{"formula": "Sc2Si3Ge", "sg": "Pm", "xc": "r²SCAN", "density of states within about 0.2 eV of the Fermi energy [states/eV per atom]": 0.354}
{"formula": "Co₄Ti₃V", "sg": "P4/mmm", "xc": "optPBE-vdW", "density of states within about 0.2 eV of the Fermi energy [states/eV per atom]": 1.007, "spin polarisation of the electronic states near the Fermi level [%]": 43.69, "largest local magnetic moment (spin contribution) [μB]": 1.104}
{"formula": "Cr₇Ta", "sg": "I4/mmm", "case": "pressurized to 6 GPa", "xc": "HSE", "density of states within about 0.2 eV of the Fermi energy [states/eV per atom]": 0.433, "Hill shear modulus [GPa]": 128.8, "polycrystalline Young's modulus (Hill) [GPa]": 337.6, "single-crystal elastic constant C11 [GPa]": 453.7, "single-crystal elastic constant C12 [GPa]": 268.7, "single-crystal elastic constant C13 [GPa]": 169.6}
{"formula": "Ta7Ni", "sg": "I4/mmm", "xc": "WC", "density of states within about 0.2 eV of the Fermi energy [states/eV per atom]": 0.739}
{"formula": "La₄OSc₂", "sg": "I4/mmm", "xc": "DFT-LDA", "density of states within about 0.2 eV of the Fermi energy [states/eV per atom]": 1.293}
{"formula": "Ag5Mg3", "sg": "C2/m", "case": "on the lattice of Ag5Ga3", "xc": "HSE", "density of states within about 0.2 eV of the Fermi energy [states/eV per atom]": 0.237}
{"formula": "CHfNTa", "sg": "P3m1", "xc": "OFR2", "density of states within about 0.2 eV of the Fermi energy [states/eV per atom]": 0.458}
{"formula": "Co3CuAl4", "sg": "P4/mmm", "case": "-1.2% uniaxial strain along [100]", "xc": "r²SCAN", "density of states within about 0.2 eV of the Fermi energy [states/eV per atom]": 0.349, "E_strained − E_unstrained [meV atom⁻¹]": 1.317, "applied uniaxial stress (σ > 0 for tension) [GPa]": -3.022}